crystal	space group	system	theory	vacuum work function [eV]
Pd$_2$In (100) surface	Pnma	film 8.4 angstroms in thickness	DFT-PBEsol	4.37